Simulation summary

At the B2GP-PLYP-D3(BJ)//ωB97X-D3(BJ) level, the gas-phase dissociative ionization e⁻ + AlMe(OAc) → AlMe + OAc⁺ (rearranged) + 2 e⁻ (remark: not checked against measurements) shows a thermochemical reaction threshold ΔE(0 K) of 11.81 eV.